PET-OMat-S (machine-learned potential) run on NaSr4B3N6 (No. 229) finished: mean κ_lat (T = 300 K) = 3.031 W/mK, lattice thermal conductivity (κ_xx + κ_yy + κ_zz)/3 at 300 K with one isotope per element = 3.037 W/mK
DFT (r2SCAN) run on La2Y3Ta2O12 (No. 12) (remark: doubtful: a missing or small moment may come from starting with too little spin, or none) finished: density of states N(E) averaged over approximately E_F ± 0.4 eV = 0.097 states/eV per atom
DFT (PBEsol) run on InAl3AsPSb2 (No. 8) finished: hole conductivity effective mass (directional harmonic mean) = 0.203 m0, Hill-averaged shear modulus G_H = 29.78 GPa, aggregate Young's modulus Y (VRH) = 76.64 GPa, maximum zone-centre vibrational frequency of the computational cell = 375.0 cm^-1, InAl3As2Sb2–InAl3P2Sb2 mixing energy (Cm endmembers as reference) = 5.004 meV/atom, ν_H = 0.287
rMS-RPBEl run on magnesium boronitride (No. 123), (001) in-plane biaxial strain of +1.5% finished: calculated E_gap = 0.27 eV
hybrid DFT (HSE06) run on Sr2Pd2Mn2SiGe3 (C2) (remark: doubtful) finished: enthalpy of formation = -0.62 eV atom⁻¹
vdW-DF-C09 run on Co9Ni2Ir (P-62m) finished: magnetic moment = 1.36 μ_B/atom
DFT (r2SCAN) run on SrMgSb (No. 139), pressurized to 8 GPa finished: unit cell dimension a = 4.398 Å, c-axis lattice parameter = 15.94 Å, crystal density = 5.033 g cm⁻³, nearest-neighbor distance averaged over all atoms = 3.045 Å, minimum first-shell distance around Sb = 2.972 Å, largest Sb–ligand distance in the first coordination shell = 3.262 Å
N12 run on Cs2YbCl4 (I4/mmm), at 4.5 GPa (remark: without LO-TO splitting) finished: top zone-centre optical mode = 323 cm^-1